First-principles data

Bi₂O₂Sr₅ in #123 | SevenNet-0 (machine-learned potential) | GH: 12.60 GPa | aggregate Young's modulus Y (VRH): 34.10 GPa | single-crystal elastic constant C11: 54.85 GPa | single-crystal elastic constant C12: 49.71 GPa | single-crystal elastic constant C13: 22.77 GPa | single-crystal elastic constant C33: 54.96 GPa